{"formula": "initially clean GaAs(110) after adsorption of 11.8 F atoms per nm²", "case": "removal of one surface atom as AsF3(g), 1.35 nm² surface cell", "xc": "rev-vdW-DF2//r²SCAN+rVV10", "remark": "not checked against measurements; a rebuilt layer, which a real surface needn't reach; an upper bound", "lowest-energy removal cost among the sites examined, any ligands taken off the surface [eV]": 2.68}
{"formula": "F/Ir(100) with 20.4 F atoms nm⁻² adsorbed on the originally clean surface", "case": "removal of one surface atom as IrF4(g), 1.18 nm² surface cell", "xc": "rev-vdW-DF2//r²SCAN+rVV10", "remark": "not checked against measurements; a rebuilt layer, which a real surface needn't reach; an upper bound", "lowest-energy removal cost among the sites examined, any ligands taken off the surface [eV]": 0.83}
{"formula": "Nb(110) at zero adsorbate coverage", "case": "removal of one surface atom as Nb(g), 0.92 nm² surface cell", "xc": "RPBE//r²SCAN+rVV10", "remark": "not checked against measurements; an upper bound", "lowest-energy removal cost among the sites examined, any ligands taken off the surface [eV]": 7.62}
{"formula": "initially clean ZrN(100) after adsorption of 1.2 I atoms per nm²", "case": "removal of one surface atom as ZrI(g), 0.84 nm² surface cell", "xc": "RPBE//r²SCAN+rVV10", "remark": "not checked against measurements; an upper bound", "lowest-energy removal cost among the sites examined, any ligands taken off the surface [eV]": 7.80}
{"formula": "F/Au(100) with 5.9 F atoms nm⁻² adsorbed on the originally clean surface", "case": "removal of one surface atom as AuF(g), 1.34 nm² surface cell", "xc": "rev-vdW-DF2//r²SCAN+rVV10", "remark": "not checked against measurements; an upper bound", "lowest-energy removal cost among the sites examined, any ligands taken off the surface [eV]": 3.23}
{"formula": "OH-terminated MgO(111) (initial bridging hydroxyl density 13.1 nm⁻²) with 13.1 OH/nm² exchanged for F", "case": "removal of one surface atom as MgF2(g), 0.92 nm² surface cell", "xc": "rev-vdW-DF2//r²SCAN+rVV10", "remark": "not checked against measurements; an upper bound", "lowest-energy removal cost among the sites examined, any ligands taken off the surface [eV]": 6.26}
{"formula": "4H-SiC(11-20) with 18.6 F per nm² adsorbed onto the initially bare surface", "case": "removal of one surface atom as SiF4(g), 1.07 nm² surface cell", "xc": "r²SCAN+rVV10", "remark": "not checked against measurements; a rebuilt layer, which a real surface needn't reach; an upper bound", "lowest-energy removal cost among the sites examined, any ligands taken off the surface [eV]": 1.16}
{"formula": "initially bare tetragonal SrTiO3(001), SrO-ended, after adsorbing 14.9 HCl per nm²", "case": "removal of one surface atom as TiCl4(g), 1.21 nm² cell", "xc": "r²SCAN+rVV10", "remark": "not checked against measurements; a lower structure may exist; a rebuilt layer, which a real surface needn't reach; an upper bound", "lowest-energy removal cost among the sites examined, any ligands taken off the surface [eV]": 6.67}
{"formula": "hydroxylated β-Ga2O3(010), with 5.8 terminal OH and 5.8 bridging OH per nm², after adsorbing 2.9 HF per nm²", "case": "removal of one surface atom as GaF3(g), 1.37 nm² cell", "xc": "RPBE//r²SCAN+rVV10", "remark": "not checked against measurements; an upper bound; the starting surface has a lower form", "lowest-energy removal cost among the sites examined, any ligands taken off the surface [eV]": 3.10}
{"formula": "F/Rh(100) with 27.9 F atoms nm⁻² adsorbed on the originally clean surface", "case": "removal of one surface atom as RhF3(g), 1.15 nm² surface cell", "xc": "r²SCAN+rVV10", "remark": "not checked against measurements; a rebuilt layer, which a real surface needn't reach; an upper bound; its electronic state is in doubt; r2SCAN+rVV10's magnetism here may be an artefact", "lowest-energy removal cost among the sites examined, any ligands taken off the surface [eV]": 4.29}
{"formula": "initially bare bixbyite In2O3(111), after adsorbing 10.1 HCl per nm²", "case": "removal of one surface atom as H2O(g), 1.78 nm² cell", "xc": "HSE06//r²SCAN+rVV10", "remark": "not checked against measurements; a rebuilt layer, which a real surface needn't reach; an upper bound", "lowest-energy removal cost among the sites examined, any ligands taken off the surface [eV]": 0.96}
{"formula": "F/Ag(111) with 6.9 F atoms nm⁻² adsorbed on the originally clean surface", "case": "removal of one surface atom as Ag(g), 0.86 nm² surface cell", "xc": "rev-vdW-DF2//r²SCAN+rVV10", "remark": "not checked against measurements; an upper bound", "lowest-energy removal cost among the sites examined, any ligands taken off the surface [eV]": 2.95}
{"formula": "initially clean (1-102) facet of α-phase Al2O3 with HBr adsorbed to a surface density of 8.2 × 10¹⁴ molecules/cm²", "case": "removal of one surface atom as AlBr3(g), 1.22 nm² surface cell", "xc": "HSE06//r²SCAN+rVV10", "remark": "not checked against measurements; a rebuilt layer, which a real surface needn't reach; an upper bound", "lowest-energy removal cost among the sites examined, any ligands taken off the surface [eV]": 1.11}
{"formula": "Cl-terminated Ge(100)-(2×1), one Cl per dimer atom, after substituting F for 6.3 Cl per nm²", "case": "removal of one surface atom as GeF(g), 1.28 nm² surface cell", "xc": "rev-vdW-DF2//r²SCAN+rVV10", "remark": "not checked against measurements; an upper bound", "lowest-energy removal cost among the sites examined, any ligands taken off the surface [eV]": 3.48}
{"formula": "restructured hydroxylated hexagonal La2O3(0001) carrying OH, following ligand exchange of 5.0 OH nm⁻² for Br", "case": "removal of one surface atom as LaBr3(g), 1.20 nm² surface cell", "xc": "HSE06//r²SCAN+rVV10", "remark": "not checked against measurements; a rebuilt layer, which a real surface needn't reach; an upper bound", "lowest-energy removal cost among the sites examined, any ligands taken off the surface [eV]": 5.10}
{"formula": "initially clean (010) facet of α-phase MoO3 with HCl adsorbed to a surface density of 7.0 × 10¹⁴ molecules/cm²", "case": "removal of one surface atom as H2O(g), 1.29 nm² surface cell", "xc": "RPBE//r²SCAN+rVV10", "remark": "not checked against measurements; a rebuilt layer, which a real surface needn't reach; an upper bound; the slab may be too thin", "lowest-energy removal cost among the sites examined, any ligands taken off the surface [eV]": 0.38}